Task: estimate the DFT (PBEsol) result for ZnGeSi2P4 (#82).
Answer: volume 19.1 Å³ per atom

Task: estimate the DFT (PBE) result for NaLiNb2O6 (R3).
Answer: harmonic mean of the directional hole effective masses 2.899 m0

Task: estimate the DFT (PBEsol) result for Li2MgZnH6 (#225).
Answer: density ρ 1.890 g cm⁻³, average nearest-neighbor distance 1.938 Å, lattice parameter a 7.276 Å and ⟨d⟩ from the Li site to its 12 NNs 2.573 Å

Q: What does DFT (PBEsol) give for L12 Pt3Al (fixed Pt3In cell)?
A: The elastic stiffness c44 is 79.90 GPa, the Poisson's ratio (Voigt–Reuss–Hill average) is 0.303, the isotropic aggregate VP is 3.923 km/s, the polycrystalline shear wave velocity is 2.084 km/s and the Debye temperature (elastic) is 275.6 K.